Task: estimate the ωB97M-V/SMD//B3LYP-D4 result for the reaction in which HF2⁻, accompanied by NH4⁺, splits the Si–N bond of the silicon nitride model fragment Si(NHSiH3)F2-NHSiH3 in an aqueous medium (3 further explicit waters, etchant at 1 mol/L, its parts already together, associative path) (remark: this method missed its lab check).
Answer: third-intermediate (adduct) electronic energy relative to the reactants at infinite separation -113.9 kJ/mol, E_rel of intermediate 4 (adduct, electronic energy, zero at isolated reactants) -115.2 kJ/mol, E_el(TS4, Si–N cleavage) − E_el(separated reactants) -93.4 kJ/mol and product complex (PC) electronic energy relative to infinitely separated reactants -115.7 kJ/mol

Task: estimate the ωB97M-V/SMD//B3LYP-D4 result for water attack facilitated by NH3(aq) on the SiN_x model cluster Si(NH2)F2-NHSiH3 with rupture of the Si–N bond (3 further explicit waters, etchant at 1 mol/L, associative path) (remark: this method missed its lab check).
Answer: third-intermediate (adduct) electronic energy relative to the reactants at infinite separation -81.1 kJ/mol, E_el(TS4, H transfer) − E_el(separated reactants) -78.6 kJ/mol, E_rel of intermediate 4 (adduct, electronic energy, zero at isolated reactants) -92.3 kJ/mol, E(TS5) − E(separated reactants), H transfer -79.5 kJ/mol, ΔE_el(INT5, adduct) vs. separated reactants -111.1 kJ/mol and ZPE-uncorrected electronic energy of TS6 relative to separated reactants, Si-N breaking -93.3 kJ/mol

Task: estimate the ωB97M-V/SMD//B3LYP-D4 result for H3O⁺-assisted Si–O bond scission by HF in the gallium silicate cluster SiF3-OGa(OH)2(H2O) in water (3 further explicit waters, etchant at 1 mol/L, its parts already together, associative path) (remark: this method missed its lab check; includes the metal's uptake of water; the metal may hold too few waters; forms with a further bridge, which can be much lower, were left out).
Answer: third-intermediate (adduct) electronic energy relative to the reactants at infinite separation -166.0 kJ/mol, E_el(TS4, Si–O cleavage) − E_el(separated reactants) -127.0 kJ/mol and product complex (PC) electronic energy relative to infinitely separated reactants -142.6 kJ/mol

Q: What does ωB97M-V/SMD//B3LYP-D4 give for water attack facilitated by NH3(aq) on the SiN_x model cluster Si(NHSiH3)F2-NHSiH3 with rupture of the Si–N bond (3 further explicit waters, etchant at 1 mol/L, associative path) (remark: this method missed its lab check)?
A: The third-intermediate (adduct) electronic energy relative to the reactants at infinite separation is -63.3 kJ/mol, the E_el(TS4, Si–N cleavage) − E_el(separated reactants) is -58.9 kJ/mol and the product complex (PC) electronic energy relative to infinitely separated reactants is -116.0 kJ/mol.